Simulation summary

compound & space group & case & method & strain normal to the (0001) plane [%] \\
\hline
Pt₂Sn₃Se₁₀ & P3̄m1 & ε_biax = +2% in the (0001) plane & r2SCAN+D3(BJ) & -2.716 \\
Ga₂NiFe₄ & R3̄m & ε_biax = -1.5% in the (0001) plane & DFT (PBEsol) & 0.962 \\
In₅CuPd₄ & P3m1 & ε_biax = -1% in the (0001) plane & r2SCAN meta-GGA & 1.123 \\
NiGe₄ & P3₁21 & ε_biax = +2% in the (0001) plane & r2SCAN meta-GGA & -1.291 \\
MoSi₄C₅ & R3m & ε_biax = -0.5% in the (0001) plane & r2SCAN meta-GGA & 0.155 \\
GdOH & R3̄m & ε_biax = +1.5% in the (0001) plane & DFT (PBEsol) & -1.042 \\
SrLi₂K₂P₂ & R3̄m & ε_biax = -1% in the (0001) plane & r2SCAN meta-GGA & 5.093 \\
Tl₃AgAu₂Ca₃ & P6̄2m & ε_biax = +3% in the (0001) plane & r2SCAN meta-GGA & -3.503 \\
CaGe₂P₂ & R3̄m & ε_biax = -0.8% in the (0001) plane & r2SCAN meta-GGA & 0.557 \\
Sr3MgFe2O9 & P-3m1 & -4.5% biaxial strain in the (0001) plane & r2SCAN meta-GGA & 3.021 \\
Cr₂Ta₅ & R3̄m & ε_biax = -0.75% in the (0001) plane & r2SCAN meta-GGA & 0.723 \\
InPbCsCl₆ & P312 & ε_biax = -1.5% in the (0001) plane & HSE06 hybrid DFT & 2.215 \\